First-principles data

Task: estimate the HSE result for the (11-20) surface plane of PdGaO2 (R-3m) (thickness t = 13.2 Å).
Answer: theoretical electronic band gap 0.0 eV